First-principles data

crystal  symmetry  system  functional  remark  result  experiment
ringwoodite (magnesium orthosilicate)  -  zirconium on the magnesium site (ZrMg), 1 out of 8  r2SCAN+D3(BJ)-ATM  -  theoretical maximum bandgap in the neighbourhood of the Fermi energy 4.377 eV; theoretical occupied-unoccupied gap 0.943 eV  undoped Mg2SiO4 (forsterite, olivine, Pnma): band gap 8.8 eV (approximate)
trigonal Ti2As  P31m  neutral vacant titanium site (VTi) (12-fold site), 54-atom simulation cell  r2SCAN  -  average DOS within approximately ±0.4 eV of the Fermi level 0.740 states/eV per atom  -
tetragonal Pt3CaP  I4mm  -  TM  -  average DOS within approximately ±0.4 eV of the Fermi level 0.487 states/eV per atom  -
tetragonal Ir2CaSiGe  P4/nmm  (100)-oriented surface, 6.2 Å thick film  PBEsol  -  average DOS within approximately ±0.2 eV of the Fermi level 0.499 states/eV per atom  -
tetragonal Au4Ti3  I4/mmm  -  HSE06  -  average DOS within approximately ±0.2 eV of the Fermi level 0.338 states/eV per atom; spin polarization near EF 1.76 %; maximum atom-resolved spin moment 0.673 Bohr magnetons  -
Ag2ZnF5  Cmcm  -  SevenNet-l3i5 (machine-learned potential)  -  lowest optical phonon frequency at Γ (imaginary shown as negative) 16.56 cm^-1  -
orthorhombic beryllium silicon nitride  Pna2_1  cobalt on the silicon site (CoSi), 1 out of 8  TM  -  total spin magnetic moment of the cell 2.963 Bohr magnetons; maximum atom-resolved spin moment 2.075 Bohr magnetons  -
Ge2Te3  R-3m  (11-20) surface, 4.1 Å film  WC  -  average DOS within approximately ±0.2 eV of the Fermi level 0.595 states/eV per atom  -
stannite copper cadmium tin selenide  -  nickel on the copper site (NiCu), 1 out of 8  r2SCAN  -  lattice parameter along the a axis 5.846 Å; c 11.47 Å; mean distance between the dopant and its 4 nearest neighbours 2.368 Å; relative variation of the volume per atom -0.239 %  -
C40 NbSi2  P6222  -  PBEsol  -  average DOS within approximately ±0.4 eV of the Fermi level 0.330 states/eV per atom  -
trigonal MoTa2Ti6  P-3  neutral titanium antisite on the tantalum site (TiTa), 27-atom supercell, elemental reference states  LDA  doubtful: it includes the strain energy of another functional's geometry  defect formation energy -0.1 eV  -
hexagonal Ti3SiGe2  P6_3/mmc  neutral vacant silicon site (VSi), 36-atom supercell, elemental reference states  HSE06  doubtful: it includes the strain energy of another functional's geometry  defect formation energy 2.9 eV  -
orthorhombic AlTi3N  Cmcm  -  r2SCAN+D3(BJ)  -  formation energy from the elements -1.1 eV/atom  -
monoclinic CoSbP  P2_1/c  -  PET-OMat-S+D3(BJ) (machine-learned potential)  -  elastic Debye temperature θD 439.0 K  -
monoclinic PbCdKCsO4  P2/m  -  HSE06  doubtful: it includes the strain energy of another functional's geometry  ΔH_mix relative to K2CdPbO4 (P2/m) and Cs2CdPbO4 (P2/m) 38.16 meV atom⁻¹  -
monoclinic Ti5NaSe8  C2/m  neutral vacant selenium site (VSe) (site 3 of 4), 28-atom simulation cell  PBEsol  -  average DOS within approximately ±0.4 eV of the Fermi level 0.754 states/eV per atom  -
cubic Au2YMg  Fm-3m  -  r2SCAN  -  average DOS within approximately ±0.4 eV of the Fermi level 0.501 states/eV per atom  -
rhombohedral Ga2Zn2SrBa2  R-3m  neutral barium antisite on the strontium site (BaSr), 28-atom simulation cell  HSE06  -  average DOS within approximately ±0.4 eV of the Fermi level 0.671 states/eV per atom  -
rhombohedral GaZnAu4Sc2  R-3m  -  PET-OMAD-S (machine-learned potential)  -  formation energy from the elements -0.6 eV/atom  -
monoclinic Rb2HOBr  P2_1/m  (010)-oriented surface, 8.8 Å thick film  r2SCAN+rVV10  -  surface energy σ 0.3 J m-2  -
monoclinic AlSc2N3  P2_1/m  -  MS0  doubtful  me* 0.34 m0  -
monoclinic Cd2Cs2OSe2  C2/m  bromine on the selenium site (BrSe), 1 out of 8  r2SCAN  -  theoretical maximum bandgap in the neighbourhood of the Fermi energy 1.871 eV; theoretical occupied-unoccupied gap 0.000 eV  -
cubic GaCo2Ir  F-43m  manganese on the cobalt site (MnCo) (next to 4 Co and 4 Ir), 1 out of 16  PBEsol  doubtful  total spin magnetic moment of the cell 27.62 Bohr magnetons  -
thortveitite-type Sc2Ge2O7  C2/m  Ga substituting for Ge, 1 in 6  PBEsol  -  lattice parameter along the a axis 6.419 Å; b 8.809 Å; c 4.973 Å; mean distance between the dopant and its 4 nearest neighbours 1.832 Å; relative variation of the volume per atom 0.491 %  -
monoclinic niobium(III) oxide (Nb2O3)  C2/c  (110)-oriented surface, 8.8 Å thick film  HSE06  -  theoretical energy band gap 0.0 eV  -
trigonal Mo2Ti3Si3C8  P3m1  gallium on the silicon site (GaSi) (site 1 of 3), 16.7% Ga doping  HISS  -  average DOS within approximately ±0.4 eV of the Fermi level 0.235 states/eV per atom  -
tetragonal RuCeSiH  P4/nmm  neutral vacant silicon site (VSi), 32-atom supercell, elemental reference states  SevenNet-l3i5 (machine-learned potential)  -  defect formation energy 3.4 eV  -
tetragonal Ta3B2  P4/mbm  calcium on the tantalum site (CaTa) (12-fold site), 1 out of 18  HSE06  -  average DOS within approximately ±0.4 eV of the Fermi level 0.268 states/eV per atom  -
orthorhombic Al8Cu3Ag2  Cmmm  -  MACE-MPA-0 (machine-learned potential)  -  G_VRH 25.39 GPa; modulus of elasticity (Hill average) 69.40 GPa; Poisson's ratio (Voigt–Reuss–Hill average) 0.367; aggregate compressional wave velocity VP 5.035 km/s; transverse elastic wave velocity in the polycrystal 2.308 km/s; elastic Debye temperature θD 303.1 K  -
LaYGa2Al2  P-3m1  -  PBEsol  -  average DOS within approximately ±0.2 eV of the Fermi level 0.677 states/eV per atom; G_VRH 50.02 GPa; modulus of elasticity (Hill average) 121.3 GPa; C11 168.6 GPa; C12 40.82 GPa; C13 49.15 GPa  -
triclinic ordered CuTe0.375Se0.125S0.5  P1  -  HSE06  -  average DOS within approximately ±0.4 eV of the Fermi level 0.107 states/eV per atom  -
orthorhombic HfZn2O4  Pbam  tantalum on the hafnium site (TaHf), 1 out of 4  HSE12  -  theoretical maximum bandgap in the neighbourhood of the Fermi energy 3.185 eV; theoretical occupied-unoccupied gap 1.310 eV; total spin magnetic moment of the cell 1 Bohr magnetons; maximum atom-resolved spin moment 0.740 Bohr magnetons  -